Calculated properties

TbAu₂TlAs₂ [P6₃/mmc]; r²SCAN; density ρ: 10.36 g/cm3; energy above the lowest-energy combination of other phases: 68 meV/atom; density of states at the Fermi level: 0.23 per eV per atom
Pd₁₂Cu₆Sb [R3̄]; r2SCAN+rVV10; density ρ: 11.10 g/cm3; energy above the lowest-energy combination of other phases: 33 meV/atom; E_coh per atom: 4.41 eV atom⁻¹; density of states at the Fermi level: 0.60 per eV per atom
Ag₂BeSnS₄ [I4̄2m]; r²SCAN; density ρ: 4.63 g/cm3; energy above the lowest-energy combination of other phases: 36 meV/atom; E_coh per atom: 3.57 eV atom⁻¹
orthorhombic Y2W3O12 [Pbcn]; r²SCAN; density ρ: 4.27 g/cm3; energy above the lowest-energy combination of other phases: 17 meV/atom; E_coh per atom: 6.74 eV atom⁻¹ [observed: density 4.4 g/cm³]
In3SbTe2 [Immm]; r²SCAN; density ρ: 6.80 g/cm3; energy above the lowest-energy combination of other phases: 86 meV/atom; density of states at the Fermi level: 0.28 per eV per atom
YCoSb₂ [P4/nmm]; r²SCAN; density ρ: 7.29 g/cm3; energy above the lowest-energy combination of other phases: 110 meV/atom; E_coh per atom: 4.12 eV atom⁻¹; density of states at the Fermi level: 0.37 per eV per atom
barium bismuthate (BaBiO₃) [Pm3̄m]; r²SCAN; density ρ: 7.85 g/cm3; energy above the lowest-energy combination of other phases: 27 meV/atom; E_coh per atom: 4.54 eV atom⁻¹; density of states at the Fermi level: 0.16 per eV per atom [observed: BaBiO3 (orthorhombic): density 7.88 g/cm³]
Ca6N3I2Cl [P-3m1]; r²SCAN; density ρ: 3.68 g/cm3; energy above the lowest-energy combination of other phases: 9 meV/atom; E_coh per atom: 4.08 eV atom⁻¹
Mg2GaSbN4 [Pc]; r²SCAN; density ρ: 4.77 g/cm3; energy above the lowest-energy combination of other phases: -15 meV/atom; E_coh per atom: 4.07 eV atom⁻¹
In₆Sn [R3̄]; r²SCAN; density ρ: 7.12 g/cm3; E_coh per atom: 2.50 eV atom⁻¹; density of states at the Fermi level: 0.43 per eV per atom
HfFeAl [Amm2]; r²SCAN; density ρ: 9.24 g/cm3; energy above the lowest-energy combination of other phases: 9 meV/atom; E_coh per atom: 5.26 eV atom⁻¹; density of states at the Fermi level: 0.56 per eV per atom
Zr₄InSn₇ [I4̄m2]; r²SCAN; density ρ: 7.90 g/cm3; energy above the lowest-energy combination of other phases: 0 meV/atom; E_coh per atom: 4.43 eV atom⁻¹; density of states at the Fermi level: 0.20 per eV per atom
FeGeO3 clinopyroxene [C2/c]; r2SCAN+U; density ρ: 5.11 g/cm3; energy above the lowest-energy combination of other phases: 8 meV/atom
CaCoF6 [R-3]; r2SCAN+U+rVV10; density ρ: 3.52 g/cm3; energy above the lowest-energy combination of other phases: -38 meV/atom
ScTa(PO₄)₂(SO₄) [Cc]; r²SCAN; density ρ: 3.43 g/cm3; energy above the lowest-energy combination of other phases: 17 meV/atom; E_coh per atom: 5.86 eV atom⁻¹
Rb3AuSi4 [Pmmn]; r²SCAN; density ρ: 3.67 g/cm3; energy above the lowest-energy combination of other phases: -38 meV/atom; E_coh per atom: 3.25 eV atom⁻¹
TiNi₄Zn₃ [Pmma]; r²SCAN; density ρ: 8.32 g/cm3; energy above the lowest-energy combination of other phases: 16 meV/atom; E_coh per atom: 3.78 eV atom⁻¹; density of states at the Fermi level: 0.38 per eV per atom
SrAg₂MnV₂O₈ [C2/c]; r2SCAN+U; density ρ: 5.18 g/cm3; energy above the lowest-energy combination of other phases: 23 meV/atom
Ag₂BiCuTe₄ [I4̄2m]; r2SCAN+rVV10; density ρ: 6.59 g/cm3; energy above the lowest-energy combination of other phases: 113 meV/atom; E_coh per atom: 2.90 eV atom⁻¹; density of states at the Fermi level: 0.60 per eV per atom
zirconium ditelluride (ZrTe₂) [P3̄m1]; vdW-DF-cx; density ρ: 6.65 g/cm3; energy above the lowest-energy combination of other phases: -44 meV/atom; density of states at the Fermi level: 0.35 per eV per atom [observed: density 6.38 g/cm³]
Sr₃Au [Cmcm]; r²SCAN; density ρ: 4.60 g/cm3; energy above the lowest-energy combination of other phases: 12 meV/atom; E_coh per atom: 2.64 eV atom⁻¹; density of states at the Fermi level: 1.00 per eV per atom
double perovskite LiNd₂OsO₆; r²SCAN; density ρ: 7.96 g/cm3; energy above the lowest-energy combination of other phases: -38 meV/atom
Al(SO₄)F [P1̄]; r2SCAN+rVV10; density ρ: 3.15 g/cm3; energy above the lowest-energy combination of other phases: -9 meV/atom; E_coh per atom: 5.15 eV atom⁻¹
4Hb-tantalum disulfide; rev-vdW-DF2; density ρ: 7.15 g/cm3; energy above the lowest-energy combination of other phases: -6 meV/atom; density of states at the Fermi level: 0.53 per eV per atom [observed: TaS2 (trigonal): density 7.1 g/cm³ (powder, pyknometric)]
FeCo₃Al₂ [P3̄m1]; revTPSS; density ρ: 7.10 g/cm3; density of states at the Fermi level: 0.25 per eV per atom
ferric arsenate (FeAsO₄) [Imma]; r2SCAN+U; density ρ: 4.04 g/cm3; energy above the lowest-energy combination of other phases: 13 meV/atom [observed: FeAsO4 (monoclinic, P21/c): density 4.32 g/cm³ (single crystal, specific gravity)]
Fe3NiP2 [P-62m]; r²SCAN; density ρ: 7.24 g/cm3; energy above the lowest-energy combination of other phases: 5 meV/atom; E_coh per atom: 4.61 eV atom⁻¹; density of states at the Fermi level: 0.43 per eV per atom
BaGd₂S₄ [Pnma]; r²SCAN; density ρ: 5.21 g/cm3; energy above the lowest-energy combination of other phases: -64 meV/atom; E_coh per atom: 5.57 eV atom⁻¹ [observed: density 5.13 g/cm³ (CaFe2O4 type, pycnometry)]
Ba₄Nb₂O₉ [P6₃/m]; r²SCAN; density ρ: 5.49 g/cm3; energy above the lowest-energy combination of other phases: -5 meV/atom; E_coh per atom: 6.25 eV atom⁻¹
V3N2 [C2/m]; r²SCAN; density ρ: 6.11 g/cm3; energy above the lowest-energy combination of other phases: 97 meV/atom; E_coh per atom: 5.81 eV atom⁻¹; density of states at the Fermi level: 0.49 per eV per atom
Sc₅SbTe₅ [C2/m]; r²SCAN; density ρ: 5.42 g/cm3; energy above the lowest-energy combination of other phases: 28 meV/atom; E_coh per atom: 4.45 eV atom⁻¹; density of states at the Fermi level: 0.42 per eV per atom
Mg₄Rh₇P₆ [Im3̄m]; r2SCAN+rVV10; density ρ: 6.94 g/cm3; energy above the lowest-energy combination of other phases: -16 meV/atom; E_coh per atom: 4.92 eV atom⁻¹; density of states at the Fermi level: 0.26 per eV per atom